Calculated properties

Compound & Space group & Case & Functional & Result & expt. \\
\hline
calcium molybdenum nitride (CaMoN$_{3}$) & C2/m & - & Boltzmann equation in r²SCAN & share of the lattice thermal conductivity that is tunnelling between modes at 300 K by the Boltzmann equation in r2SCAN 3.79 %; ratio of the best direction's lattice thermal conductivity to the worst's at 300 K by the Boltzmann equation in r2SCAN 1.99; lattice thermal conductivity in its worst direction at 300 K by the Boltzmann equation in r2SCAN 4.88 W/(m K); mean width of the phonons, as a share of their frequency, at 300 K by the Boltzmann equation in r2SCAN 1.93 %; mean lattice thermal conductivity at 300 K by the Boltzmann equation in r2SCAN 7.26 W/(m K); mean lattice thermal conductivity in r2SCAN at 300 K in grains of 20 nm 3.49 W/(m K) & - \\
Pb2ZrTiO6 & P4mm & - & HSE06 with spin-orbit coupling where it matters, averaged at 300 K & mean hole mass in HSE06 0.61 mₑ & - \\
zinc indium gallium oxide (Zn$_{4}$InGaO$_{7}$) & P6$_{3}$/mmc & - & DFT-HSE06 & calculated least direct gap 2.79 eV; calculated band gap with spin-orbit coupling 2.78 eV & Zn4InGaO7 (amorphous): optical gap 2.85 eV (298 K, nominal target composition, film Zn content differs, Tauc plot) \\
Zr6ON & P-31c & (11-22) surface & DFT-r2SCAN & work function 3.7 eV & - \\
Cu$_{2}$InBSe$_{4}$ & I$\bar{4}$2m & - & DFT-r2SCAN & mean linear thermal expansion at 300 K in the full quasi-harmonic approximation by r2SCAN 10.2 10⁻⁶/K; share of the positive part of the expansion at 300 K that modes with a negative Grüneisen parameter cancel, by r2SCAN 6 %; lowest thermal expansion in any direction at 300 K by r2SCAN 8.5 10⁻⁶/K; highest thermal expansion in any direction at 300 K by r2SCAN 12.2 10⁻⁶/K; thermal expansion along the least expanding axis at 300 K by r2SCAN 8.5 10⁻⁶/K & - \\
Na2Cu5Ge4O14 & P-1 & - & r²SCAN+U & bulk modulus 54 GPa & - \\
BaPH & R3m & - & HSE06+D3 & net magnetic moment 0.0 μB/atom & - \\
CaAgGa6 & P4/mmm & - & DFT-r2SCAN & formation energy -0.2 eV/atom & - \\
B3 BeTe & - & temperature: 300 & DFT-HSE06 & lattice thermal conductivity in its best direction at 300 K by the Boltzmann equation in HSE06 87.22 W/(m K); mean lattice thermal conductivity with one isotope of each element at 300 K by the Boltzmann equation in HSE06 190.18 W/(m K); share of the heat-carrying phonons' scattering that is by four-phonon collisions at 300 K by the Boltzmann equation in HSE06 10.3 %; free path beyond which half of the heat is carried at 300 K by the Boltzmann equation in HSE06 186.7 nm; lattice thermal conductivity along a at 300 K by the Boltzmann equation in HSE06 87.22 W/(m K); lattice thermal conductivity along b at 300 K by the Boltzmann equation in HSE06 87.22 W/(m K) & - \\
MgCd3Se4 & P-43m & - & TASK & calculated band gap 2.6 eV & - \\
hexagonal CdSe & - & - & r²SCAN+rVV10 & lattice thermal conductivity in its best direction at 300 K by the Boltzmann equation in r2SCAN 5.60 W/(m K) & - \\
BaAg intermetallic & Pnma & - & r²SCAN+rVV10 & net magnetic moment 0.0 μB/atom & - \\
NbMnPd$_{6}$ intermetallic & P4/mmm & - & DFT-r2SCAN & mean linear thermal expansion at 300 K in the full quasi-harmonic approximation by r2SCAN 12.5 10⁻⁶/K; share of the positive part of the expansion at 300 K that modes with a negative Grüneisen parameter cancel, by r2SCAN 0.00 % & - \\
Be$_{2}$SnSiP$_{4}$ & I$\bar{4}$ & - & phonons at Γ and the response to a field (r²SCAN) & static permittivity, as AMSET was given it 11.0; polar phonon's effective energy 47 meV & - \\
HoCd$_{3}$Pb intermetallic & Cmmm & (151)-oriented surface & DFT-r2SCAN & surface energy 0.7 J/m2 & - \\
CuAu-ordered InAlAs$_{2}$ & P$\bar{4}$m2 & - & HSEsol & calculated least direct gap 1.53 eV; calculated band gap with spin-orbit coupling 1.42 eV; density 4.86 g/cm³; energy above competing phases 11 meV/atom & - \\